compound; symmetry; case; method; density of states within about 0.2 eV of the Fermi energy [states/eV per atom]
MoWGe₂; P6̄m2; (112̄0) slab, slab thickness = 11.1 Å; TASK; 0.343